Computed values

* TiSi2C3 (P3m1), under 5 GPa: MS0 volume 11.0 Å³ per atom